Calculated properties

formula; case; method; remark; result
Co substituting for Al at the coincidence interface of Al3Sc(111) with Ru(0001); substituting on the most compressed Al site, one solute atom per 0.87 nm², matched at 3:13 surface cells, rotated by 16.1°, Ru strained by 2.7% and 2.7%; r2SCAN; "not checked against measurements; an idealized interface, with no sites tried inside the Ru"; segregation energy from a substitutional site in bulk Al3Sc (negative if bound) 0.31 eV
Ru on the Sc site at the Σ11 (113)[1-10] symmetric tilt grain boundary in L1_2 Al3Sc; substituting on the most open Sc site, one solute atom per 1.11 nm²; r2SCAN; not checked against measurements; segregation energy from a substitutional site in bulk Al3Sc (negative if bound) 0.29 eV
Si substituting for Al at the coincidence interface of Al3Sc(111) with Si-terminated 3C-SiC(111); one solute atom per 1.16 nm², matched at 4:13 surface cells, rotated by 13.9°, SiC strained by 4.1% and 4.1%; r2SCAN; "not checked against measurements; an idealized interface, with no sites tried inside the SiC"; segregation energy from a substitutional site in bulk Al3Sc (negative if bound) (most stable site) -0.43 eV
Ru substituting for Sc at the coincidence interface of Al3Sc(111) with Ti(0001); substituting for Sc 3.6 Å from the interface plane, one solute atom per 0.87 nm², matched at 1:4 surface cells, rotated by 0°, Ti strained by -1.6% and -1.6%; r2SCAN; "not checked against measurements; an idealized interface, with no sites tried inside the Ti"; segregation energy from a substitutional site in bulk Al3Sc (negative if bound) -0.01 eV